1. BrClCsO8Rb (R3m): r2SCAN (remark: doubtful) hole mass (harmonic mean over directions) 6.593 m_e
2. Cs2HgK2Sb2 (R-3m): LDA hole mass (harmonic mean over directions) 1.001 m_e, shear modulus (Hill average) 4.96 GPa, Young's modulus (Hill average) 13.52 GPa, elastic constant C11 22.99 GPa, elastic constant C12 10.13 GPa
3. Ag2AsCs4P (Amm2), (100) in-plane biaxial strain of +0.8%: r2SCAN hole mass (harmonic mean over directions) 1.225 m_e, energy relative to the unstrained cell 0.415 meV/atom, mean in-plane stress, positive in tension 0.259 GPa
4. NbO6Rb2Ta (Imm2), sheared by +3.38% between the [010] and [100] axes: HSE06 (remark: doubtful) hole mass (harmonic mean over directions) 1.598 m_e
5. Ca4SrTe5 (R-3m): PBEsol hole mass (harmonic mean over directions) 0.307 m_e
6. BiO9Pb2ScSn2 (Cmmm): PBEsol (remark: doubtful) hole mass (harmonic mean over directions) 1.454 m_e
7. HgMg2Se5Zn2 (R3m): AK13 hole mass (harmonic mean over directions) 0.555 m_e
8. C6H5NO3 (P21/m), at 1 GPa: r2SCAN+D3(BJ)-ATM hole mass (harmonic mean over directions) 2.241 m_e
9. H2SSr2 (P-3m1): TPSS hole mass (harmonic mean over directions) 0.587 m_e
10. NaScSe2 (P3m1), using the CuScSe2 cell parameters: PBEsol hole mass (harmonic mean over directions) 0.775 m_e, elastic constant C11 119.1 GPa, elastic constant C12 83.96 GPa, elastic constant C13 101.8 GPa, elastic constant C33 129.8 GPa
11. CdMg3O4 (R-3m): r2SCAN (remark: doubtful) hole mass (harmonic mean over directions) 1.037 m_e
12. Ac2O3 (P-3m1), (0001) in-plane biaxial strain of -2%: OFR2 hole mass (harmonic mean over directions) 1.166 m_e, energy relative to the unstrained cell 10.39 meV/atom, mean in-plane stress, positive in tension -4.626 GPa